DFT results

Zr₃O₂ (R3̄c) by SevenNet-l3i5 (machine-learned potential) (remark: without LO-TO splitting) → highest zone-center phonon frequency 500 cm⁻¹